[LAK on r2SCAN geometries] a-InGaZnO4 model prepared by cooling at 270 K/ps, O atom (bonded to 2 In and 1 Ga at 1.92 to 2.12 Å), defect-free quenched configuration #7 (remark: such values missed their lab check; a learned potential made the glass): ¹⁷O quadrupole coupling constant (C_Q) = -3.59 MHz